{"formula": "dicobalt titanate (Co₂TiO₄)", "sg": "Imma", "case": "neutral Ti_Co center (4-fold site), supercell of 28 atoms", "xc": "r²SCAN+rVV10", "remark": "not the ground state", "net spin magnetisation per cell [μ_B]": 19, "max. atomic spin moment ms [μ_B]": 2.541}
{"formula": "Y₈IrZn₂", "sg": "C2/m", "xc": "HSE12s", "electronic density of states near the Fermi level (within about 0.4 eV) [states/eV per atom]": 0.652}
{"formula": "ordered In₀.₈Ga₀.₂Te", "sg": "Immm", "case": "(010) surface, 12.3 Å slab", "xc": "HSE", "workfunction [eV]": 4.45}
{"formula": "CoPdNi₂", "sg": "P3m1", "case": "(112̄0) surface, 5.1 Å slab", "xc": "GGA-PBEsol", "⟨dNN⟩ [Å]": 2.387, "slab thickness between the outermost nuclei [Å]": 4.210, "minimum nearest-neighbour distance [Å]": 2.324}
{"formula": "HgB₂C₈N₈", "sg": "P3̄m1", "case": "atomically thin sheet, N = 2 layers", "xc": "r²SCAN+D3(BJ)+SOC", "EA [eV]": 5.01}
{"formula": "BaRh4O8", "sg": "R-3m", "case": "S substituting for O (site 1 of 2), 1 in 16", "xc": "r²SCAN+rVV10", "calculated width of the largest electronic gap close to EF [eV]": 1.182, "calculated energy of the lowest unoccupied state relative to the highest occupied state [eV]": 0.000}
{"formula": "Zr₆MnAu", "sg": "Cmmm", "xc": "PET-OMat-S (machine-learned potential)", "volume per atom [Å^3/atom]": 20.6}
{"formula": "LiSrBi", "sg": "P4/nmm", "case": "(100) surface, 12.0 Å film", "xc": "PBEsol+D3(BJ)", "remark": "doubtful: it includes the strain energy of another functional's geometry", "surface formation energy [J/m2]": 1.05}
{"formula": "MgBeSnPbP₄", "sg": "I4̄", "xc": "r²SCAN+rVV10", "remark": "doubtful: it includes the strain energy of another functional's geometry", "E_f [eV per atom]": -0.22}
{"formula": "CdBiSb", "sg": "P1", "case": "neutral V_Cd center (site 2 of 2), supercell of 36 atoms", "xc": "r²SCAN-L", "electronic density of states near the Fermi level (within about 0.4 eV) [states/eV per atom]": 0.378}
{"formula": "ZrP2O6F2", "case": "Cl substituting for F in a sheet, 1 in 6", "xc": "GGA-PBEsol", "calculated width of the largest electronic gap close to EF [eV]": 4.278, "calculated energy of the lowest unoccupied state relative to the highest occupied state [eV]": 4.278}
{"formula": "Ir₂Co", "sg": "C2/m", "case": "(100) surface, 9.3 Å slab", "xc": "optPBE-vdW", "remark": "doubtful: it includes the strain energy of another functional's geometry", "surface formation energy [J/m2]": 2.87}
{"formula": "La2IrPt3Ga4", "sg": "C222", "xc": "LDA", "electronic density of states near the Fermi level (within about 0.4 eV) [states/eV per atom]": 0.580}
{"formula": "ordered SrS₀.₂₅Se₀.₇₅", "sg": "P2/c", "case": "neutral V_S center, 32-atom cell, μi = μi(pure element)", "xc": "HSE", "remark": "doubtful: it includes the strain energy of another functional's geometry", "formation energy E_f [eV]": 5.03}
{"formula": "ordered Ga₀.₅Al₀.₅Sb", "sg": "C222", "case": "As_Sb center, substitution level 1/16", "xc": "GGA-PBEsol", "energy of substitution [eV]": -0.14}
{"formula": "Ta5Si3", "sg": "Fmmm", "case": "In substituting for Si (10-fold site), 1 in 12", "xc": "MS-PBEl", "remark": "doubtful: it includes the strain energy of another functional's geometry", "energy of substitution [eV]": 1.77}